Computed values

formula & space group & system & observed & method & remark & result \\
\hline
Ti3Ta4 & P6/mmm, #191 & same cell size and shape as Ta4V3 & - & MS1 & - & N(E) within ~0.2 eV of E_F 1.223 states/eV per atom \\
MoTiC & R-3m, #166 & - & - & rev-vdW-DF2 & - & N(E) within ~0.2 eV of E_F 0.854 states/eV per atom \\
Cu2Ag4Ni & I4/mmm, #139 & - & - & HSE06 & - & N(E) within ~0.2 eV of E_F 0.259 states/eV per atom \\
SnPd5Se2 & I4/mmm, #139 & -1.5% (001) biaxial strain & - & rev-vdW-DF2 & - & N(E) within ~0.2 eV of E_F 0.358 states/eV per atom \\
GaAg3 & Pm-3m, #221 & -0.8% (111) biaxial strain & - & PBEsol & - & N(E) within ~0.2 eV of E_F 0.307 states/eV per atom; mean magnitude of the group velocity on the Fermi surface 11.47 10⁵ m/s; energy relative to the unstrained structure 1.298 meV per atom; mean in-plane stress σ_∥ (positive = tensile) -1.525 GPa \\
VFe & Pm-3m & - & ordered moment 1.14 μB (CsCl type, ordered, for Fe, approximate, derived from sublattice moments of 80% ordered sample) & MS-B86bl & doubtful & N(E) within ~0.2 eV of E_F 0.986 states/eV per atom; mean magnitude of the group velocity on the Fermi surface 3.552 10⁵ m/s; degree of spin polarisation around E_F 36.04 %; highest spin moment of any atom 1.721 Bohr magnetons \\
ScNiCuZn & F-43m & - & - & PBEsol & - & N(E) within ~0.2 eV of E_F 0.575 states/eV per atom; mean magnitude of the group velocity on the Fermi surface 5.285 10⁵ m/s; shear modulus (VRH average) 40.14 GPa; E_Hill 108.9 GPa; intraband plasma frequency ω_p (isotropic average) 5.773 eV; directionally averaged resistivity–mean free path product 8.382 10⁻¹⁶ Ω m² \\
ZnAgLi2 & P4/mmm, #123 & external pressure of 6 GPa & - & r2SCAN+rVV10 & - & N(E) within ~0.2 eV of E_F 0.278 states/eV per atom \\
LuZn2In & Fm-3m & - & - & LDA & - & N(E) within ~0.2 eV of E_F 0.223 states/eV per atom; mean magnitude of the group velocity on the Fermi surface 5.727 10⁵ m/s; shear modulus (VRH average) 26.71 GPa; E_Hill 72.33 GPa; C11 110.7 GPa; C12 68.72 GPa \\
Ge3C & R-3m, #166 & +0.8% (0001) biaxial strain & - & TM & - & N(E) within ~0.2 eV of E_F 0.072 states/eV per atom \\
Au2In2CuSb & R3m & - & - & BEEF-vdW & - & N(E) within ~0.2 eV of E_F 0.370 states/eV per atom \\
beta-MoGe2 & I4/mmm & +0.8% uniaxial strain along [001] & - & OFR2 & - & N(E) within ~0.2 eV of E_F 0.221 states/eV per atom; mean magnitude of the group velocity on the Fermi surface 3.943 10⁵ m/s; energy relative to the unstrained structure 1.201 meV per atom; applied uniaxial stress (σ > 0 for tension) 2.480 GPa \\
Ir6RuHf & P4/mmm, #123 & - & - & PBEsol & - & N(E) within ~0.2 eV of E_F 0.793 states/eV per atom; shear modulus (VRH average) 202.4 GPa; E_Hill 504.8 GPa; C11 607.2 GPa; C12 143.0 GPa; C13 237.9 GPa \\
AuPdCa2 & Fm-3m, #225 & under biaxial strain of +1% in the (110) plane, other dimensions fixed & - & SOGGA & - & N(E) within ~0.2 eV of E_F 0.461 states/eV per atom; mean magnitude of the group velocity on the Fermi surface 6.936 10⁵ m/s; energy relative to the unstrained structure 1.701 meV per atom; mean in-plane stress σ_∥ (positive = tensile) 1.308 GPa \\
TaLaSi & P4/nmm, #129 & - & - & LAK & doubtful & N(E) within ~0.2 eV of E_F 0.616 states/eV per atom \\
Ag5Sr & F-43m, #216 & external pressure of 1 GPa & - & HISS & doubtful & N(E) within ~0.2 eV of E_F 0.390 states/eV per atom \\
Pd7Ti & Fm-3m, #225 & +3% (001) biaxial strain & - & WC & - & N(E) within ~0.2 eV of E_F 1.059 states/eV per atom \\
Cu2Mg2Ba & I4/mmm, #139 & +1.5% axial strain along [001] at fixed cross-section & - & PBEsol & - & N(E) within ~0.2 eV of E_F 0.573 states/eV per atom; energy relative to the unstrained structure 0.915 meV per atom; applied uniaxial stress (σ > 0 for tension) 0.904 GPa \\
Ir4Ni & Immm & - & - & r2SCAN & - & N(E) within ~0.2 eV of E_F 1.096 states/eV per atom \\
Pt8Hf & I4/mmm, #139 & - & - & WC & - & N(E) within ~0.2 eV of E_F 0.929 states/eV per atom \\
Mo4W5 & I4/mmm, #139 & -2% (100) biaxial strain & - & PBEsol & - & N(E) within ~0.2 eV of E_F 0.526 states/eV per atom; energy relative to the unstrained structure 23.70 meV per atom; mean in-plane stress σ_∥ (positive = tensile) -12.38 GPa \\
InCu2CaS4 & I-42m, #121 & - & - & BEEF-vdW & - & N(E) within ~0.2 eV of E_F 0.308 states/eV per atom \\
CrTa2 & P4/nmm, #129 & - & - & r2SCAN & - & N(E) within ~0.2 eV of E_F 0.990 states/eV per atom \\
ZrPtZn & P-62m & on the lattice of ZrPtAl & - & HSEsol & - & N(E) within ~0.2 eV of E_F 0.564 states/eV per atom \\
C54 TiSi2 & - & +2.4% [100] uniaxial strain & - & HSE06 & - & N(E) within ~0.2 eV of E_F 0.268 states/eV per atom; energy relative to the unstrained structure 7.240 meV per atom; applied uniaxial stress (σ > 0 for tension) 6.953 GPa \\
Pt3BaSi2 & P6/mmm, #191 & same cell size and shape as BaPt3Ge2 & - & r2SCAN & doubtful & N(E) within ~0.2 eV of E_F 0.546 states/eV per atom \\
GaY3 & Pm-3m, #221 & - & - & PBEsol & - & N(E) within ~0.2 eV of E_F 1.204 states/eV per atom; mean magnitude of the group velocity on the Fermi surface 2.918 10⁵ m/s; intraband plasma frequency ω_p (isotropic average) 3.802 eV; directionally averaged resistivity–mean free path product 11.84 10⁻¹⁶ Ω m² \\
MgScBa & Imma, #74 & - & - & MS-PBEl & - & N(E) within ~0.2 eV of E_F 1.279 states/eV per atom \\
PtCoSi2 & Pmc21, #26 & - & - & HSE06 & - & N(E) within ~0.2 eV of E_F 0.110 states/eV per atom \\
MoNb & C2/m, #12 & - & - & WC & - & N(E) within ~0.2 eV of E_F 0.661 states/eV per atom \\
InTlS & Cmcm, #63 & -0.8% (001) biaxial strain & - & r2SCAN & - & N(E) within ~0.2 eV of E_F 0.167 states/eV per atom; energy relative to the unstrained structure 0.872 meV per atom; mean in-plane stress σ_∥ (positive = tensile) -0.612 GPa \\
MnCo2Sn & Fm-3m & -1.5% uniaxial strain along [110] & unstrained MnCo2Sn (L2_1, Fm-3m): ordered moment 4 μB (for Mn) & OFR2 & - & N(E) within ~0.2 eV of E_F 0.354 states/eV per atom; mean magnitude of the group velocity on the Fermi surface 5.169 10⁵ m/s; degree of spin polarisation around E_F 70.19 %; highest spin moment of any atom 3.253 Bohr magnetons \\